TiSnS4(110) surface in #74, 5.1 Å thick film by GGA-PBE -> electron affinity χ 5.2 eV
Al12P10SbAs in #38 by GGA-PBE -> harmonic average of the effective mass of holes over crystal directions 0.396 mₑ, shear modulus (VRH average) 44.52 GPa, VRH Young's modulus 112.1 GPa, Γ-point frequency of the computational cell's topmost phonon branch 447.0 cm^-1, mixing enthalpy with respect to Pmm2 Al6P5As and Pmm2 Al6P5Sb 1.588 meV per atom
MoCrAl in #107 by SevenNet-l3i5 (machine-learned potential) -> shear modulus (VRH average) 57.96 GPa, VRH Young's modulus 156.2 GPa, elastic constant C11 211.8 GPa, elastic constant C12 160.1 GPa, elastic constant C13 131.7 GPa, elastic constant C33 268.3 GPa
TaWN2 in P-6m2, (11-20) surface, 5.8 Å film by GGA-PBE -> E_surf 2.2 J/m^2